{"compound": "Si solute at the Σ9(114)[1-10] STGB in bcc W", "system": "one solute atom per 0.85 nm²", "method": "r²SCAN", "remark": "not checked against measurements", "E(solute at its most stable site on either fracture surface) − E(solute on a substitutional site in bulk W) [eV]": -2.87}